Simulation summary

With r2SCAN+rVV10, we obtain for Pm-3m BaMoO3(110) on F-43m SiGe(110) a closest atomic contact across the interface of 1.70 Å and an interface dipole of -1.41 eV.